| formula | space group | case | theory | remark | result |
|---|---|---|---|---|---|
| amorphous In-Zn-O with In:Zn = 5:1 | - | O atom (bonded to 4 In; 3.37 Å from the defect) at interstitial H (charge +1; as a hydroxyl; nearest metals In at 2.5 Å, In at 2.6 Å, In at 2.7 Å, In at 2.9 Å and In at 3.0 Å) | r2SCAN meta-GGA | not checked against measurements; a learned potential made the glass; without the cell's charged background, about 0.2 eV higher per unit of positive charge; with the core hole its sign may differ | O 1s binding energy shift in the initial-state approximation, relative to the O mean in the pristine film 0.40 eV; initial-state contribution to the O 1s binding energy shift, referenced to the same atom with no defect present 0.00 eV |
| amorphous indium gallium zinc oxide with an atomic ratio of In:Ga:Zn = 1:1:4 | - | Zn atom (bonded to 4 O; to 5 O without the defect; 3.33 Å from the defect) at an O vacancy (charge +2; the missing O was bonded to 4 Zn; nearest metals Zn at 2.0 Å, Zn at 2.1 Å, Zn at 2.2 Å, Zn at 2.8 Å and Zn at 3.3 Å) | r2SCAN meta-GGA | such values missed their lab check; a learned potential made the glass | C_Q (e²qQ/h) of ⁶⁷Zn 45.2 MHz; electric field gradient asymmetry parameter 0.09 |
| gas-phase dissociative ionization e⁻ + MoCp2H2 → MoCpH2 + Cp⁺ + 2 e⁻ | - | - | ωB97M-V//ωB97X-D3(BJ) | not checked against measurements | thermodynamic threshold energy at 0 K 13.21 eV |
| wurtzite Zn$_{0.67}$Mg$_{0.33}$O doped with Y (4.17% of cation sites), charge-compensated by cation vacancies (2.08% of cation sites) | - | no applied stress, one SQS realization with cell contents Zn$_{29}$Mg$_{16}$Y$_{2}$O$_{48}$, uniformly poled (one domain) | DFT-LDA | not checked against measurements | elastic tensor component C$_{11}$ 198 GPa; elastic tensor component C$_{12}$ 123 GPa; elastic tensor component C$_{13}$ 106 GPa; elastic tensor component C$_{33}$ 171 GPa; elastic tensor component C$_{44}$ 42 GPa |
| amorphous indium gallium zinc oxide with an atomic ratio of In:Ga:Zn = 3:1:2 | - | O atom (bonded to 2 In, 1 Ga and 1 Zn; 3.33 Å from the defect) at an O vacancy (charge +2; the missing O was bonded to 1 In, 1 Ga and 2 Zn; nearest metals Zn at 2.6 Å, Zn at 2.9 Å, Ga at 3.1 Å, In at 3.1 Å and In at 3.4 Å) | r2SCAN meta-GGA | such values missed their lab check; a learned potential made the glass; includes a lasting rearrangement of the glass | ¹⁷O QCC (C_Q) -2.37 MHz; electric field gradient asymmetry parameter 0.43 |
| the gas-phase reaction Zr(OMe)3(OtBu) → Zr(OMe)2(OtBu) + OMe | - | - | a collision-limit estimate on r2SCAN-D4//PBE0-D3(BJ) | not checked against measurements | common logarithm of an upper bound on the high-pressure-limit rate constant in s⁻¹ at 200 °C -29.2; common logarithm of an upper bound on the high-pressure-limit rate constant in s⁻¹ at 300 °C -20.6; common logarithm of an upper bound on the high-pressure-limit rate constant in s⁻¹ at 400 °C -14.5 |
| amorphous In-Ga-Zn oxide (In:Ga:Zn = 1:3:2) | - | O atom (bonded to 2 Ga and 1 Zn; 3.51 Å from the defect) at interstitial H (charge -1; as a hydroxyl; nearest metals Ga at 2.3 Å, Zn at 2.5 Å, Ga at 2.8 Å, Zn at 2.8 Å and Ga at 2.9 Å) | HSE06 on r2SCAN geometries | such values missed their lab check; a learned potential made the glass; metals trap two of the electrons, and in HSE06 such forms are almost never as stable as charge +1 | ¹⁷O QCC (C_Q) 5.82 MHz |
| diamond-cubic Ge | Fd-3m | germanium self-interstitial, minimum-energy configuration at every charge state | HSE06 hybrid DFT | - | formation energy change ΔE$_{form}$ at the VBM for defect charge +2 and a -1.5% hydrostatic change in cell volume 168 meV; formation energy change ΔE$_{form}$ at the VBM for defect charge +2 and a +1.5% hydrostatic change in cell volume -161 meV; change in defect formation energy at -2% biaxial strain in the (001) plane, most favorable orientation, charge state +2, Fermi level at the VBM 490 meV; change in defect formation energy at +2% biaxial strain in the (001) plane, most favorable orientation, charge state +2, Fermi level at the VBM 74 meV; formation enthalpy change of the defect in charge state +2 with uniaxial loading along [110] to -1% strain, preferred orientation, Fermi energy at the valence-band edge 205 meV; formation enthalpy change of the defect in charge state +2 with uniaxial loading along [110] to +1% strain, preferred orientation, Fermi energy at the valence-band edge 17 meV |
| GaN(10-10), with one F on each top Ga and one H on each top N | - | band of the N-H stretch of hydrogen-bonded NH bonded to three Ga (6 modes per cell), 1.0 nm² surface cell | DFT (PBEsol) | - | bond length averaged over the stretching bonds 1.039 angstrom |
| the reaction CH2CH* + O* → C2H2* + OH* on Pt(111) | - | - | rev-vdW-DF2 | - | transition-state C–H bond length for the bond being broken 1.34 angstrom; H···O distance in the TS geometry (bond making) 1.30 angstrom; transition-state imaginary-mode wavenumber with immobile slab atoms, sign dropped 1426 cm⁻¹; net charge on the adsorbate at the saddle point (Bader partitioning) -0.59 e; zero-point energy correction to the forward activation energy -0.16 eV |
| gas-phase dissociative electron attachment e⁻ + La(tBu)Cl2 → LaCl2 + tBu⁻ | - | - | B2GP-PLYP-D3(BJ)//ωB97X-D3(BJ) | not checked against measurements | thermodynamic threshold energy at 0 K 2.66 eV |
| Cl adlayer on the Al-terminated Al$_{3}$Ti(110) surface | - | supercell area of 1.4 nm² | rev-vdW-DF2 | lies above a mixture of thinner and denser layers in rev-vdW-DF2 | work function at a coverage of 5.7 per nm² 5.35 eV; mean atoms-in-molecules (Bader) net charge per adsorbate at 5.7 per square nanometre -0.83 e |
| molybdenum silicide MoSi$_{2}$ | I4/mmm | randomly placed Si vacancies, concentration 5% on the silicon sublattice, 3.2 per 100 sites overall | DFT (PBEsol) | - | density of states at the Fermi level 0.45 states/(eV atom) |
| Si(110) surface with H termination | - | reaction H* + H* → H2(g) (recombinative desorption) at two bonded surface atoms (Si-H and Ge-H), 1.25 nm² supercell | r2SCAN+rVV10 | this method missed its lab check on barriers; a higher saddle may lie on the way; other bonds change too; the surface rearranged as it relaxed | activation energy 2.43 eV; backward barrier from the adsorbed products 0.63 eV |
| IrF$_{3}$_ads on iridium (111) | - | - | detailed balance with unit sticking on r2SCAN+rVV10//rev-vdW-DF2 | the same calculation in rev-vdW-DF2 missed its lab check on binding energies | common logarithm of the desorption rate coefficient k$_{des}$ in s⁻¹ at 200 °C -29.5; common logarithm of the desorption rate coefficient k$_{des}$ in s⁻¹ at 300 °C -21.2; common logarithm of the desorption rate coefficient k$_{des}$ in s⁻¹ at 400 °C -15.4 |
| amorphous InGaZnO4 | - | Ga atom (bonded to 4 O; 3.27 Å from the defect) at an O vacancy holding one H (charge +1; as H on metal; the missing O was bonded to 3 In and 1 Zn; nearest metals Zn at 1.8 Å, In at 2.2 Å, In at 2.3 Å, In at 2.5 Å and Zn at 3.0 Å) | r2SCAN meta-GGA | such values missed their lab check; a learned potential made the glass | quadrupole interaction constant C_Q of the ⁷¹Ga nucleus -19.7 MHz; electric field gradient asymmetry parameter 0.32 |
| theta-CuAl$_{2}$ | - | magnesium substituting for aluminum | DFT (PBEsol) | not checked against measurements | minimum principal component of the elastic dipole tensor (positive = expansive) 1.8 eV; middle principal value of the elastic dipole tensor P$_{ij}$ (positive = expands the crystal) 2.2 eV; elastic dipole tensor, max. principal value (> 0 for expansion) 3.6 eV |
| gas-phase reaction Ru(guan)3 → Ru(guan)2 + guan | - | guan: N,N'-diisopropyl-2-dimethylamidoguanidinato | ωB97M(2)//PBE0-D3(BJ) | not checked against measurements | bond dissociation enthalpy (BDE) at 298 K 285.2 kJ mol⁻¹ |
| the transition state of the gas-phase reaction Al(CH3CH(CH3)O)(CH3)2 + Si(OOH)(OSiH3)3 → Al(OOSi(OSiH3)3)(CH3CH(CH3)O)(CH3) + CH4 | - | singlet path; second reactant: a molecular model of a hydroperoxide; surface modeled: silica | ωB97X-D3(BJ) | another of the model's groups binds in the highest saddle, which may lie too low | interatomic distance R(Al-C) of the cleaving bond 2.12 angstrom; Mayer bond order of the breaking Al–C bond 0.74; interatomic distance R(H-O) of the cleaving bond 1.24 angstrom; Mayer bond order of the breaking H–O bond 0.42; bond-forming Al···O distance 2.13 angstrom; Mayer bond order (MBO) of the Al–O bond being formed 0.39 |
| H interstitial in amorphous In-Ga-Zn-O (In:Ga:Zn = 3:1:1) | - | E$_{F}$ at CBM, ½H$_{2}$ as reference state, 168-atom structure no. 6 | DD-PBE0 | a learned potential made the glass; the activation energy is too high, to judge by measurements | ΔE$_{f}$(min) + ΔE$_{m}$(long-range) for charge state +1 0.50 eV |
| gas-phase reaction MoCp2H2 + H2 → MoCpH3 + CpH | - | - | ωB97M-V//PBE0-D3(BJ) | not checked against measurements; the saddle lies below the separated products; the products need a change of spin; oxidative addition wasn't searched | enthalpy of activation at 298 K (one step, relative to separated reactants) 227.9 kJ mol⁻¹; one-step Gibbs free energy barrier at 298 K and 1 bar relative to the separated reactants 259 kJ mol⁻¹; one-step Gibbs free energy barrier at 500 K and 1 bar relative to the separated reactants 282 kJ mol⁻¹; one-step Gibbs free energy barrier at 700 K and 1 bar relative to the separated reactants 305 kJ mol⁻¹ |
| OH-terminated α-cristobalite SiO$_{2}$(101), 4.9 single SiOH/nm² | - | reaction O-Hf(NEtMe)3* + H2Se → O-Hf(NEtMe)2(SeH)* + HNEtMe (co-reactant's ligand exchange; following O-H* + Hf(NEtMe)4 → O-Hf(NEtMe)3* + HNEtMe; the grafted Hf is bonded to one O and one OH of the surface), 1.63 nm² supercell | RPBE//r2SCAN+rVV10 | r2SCAN+rVV10 missed its lab check on barriers; a lower path may exist; other bonds change too | backward barrier from the adsorbed products 0.27 eV |
| 6-atom Ir cluster on a free-standing MoS$_{2}$ monolayer with 1/16 of the top-layer S atoms removed | - | lowest-energy isomer identified, without surface reaction | DFT (PBEsol) | the same calculation in r2SCAN+rVV10 missed its lab check | ΔE per atom relative to bulk metal 2.24 eV; E$_{b}$/n relative to isolated gas-phase atoms (positive = bound) 6.14 eV |
| H_i point defect near the interface of a-HfO$_{2}$ on a-SiO$_{2}$ | - | on the a-HfO$_{2}$ side, 4.0 Å from interface 2, bonds: 1 O at charge +1, 3 Hf at charge -1 | r2SCAN meta-GGA | one site in one model; the H stays a proton, with its electrons on the stack's own atoms; not converged with the cell's size; its depth differs with its charge; the same calculation in HSE06 missed its lab check | U_eff = E(q+1) + E(q−1) − 2E(q) at q = 0 -2.01 eV |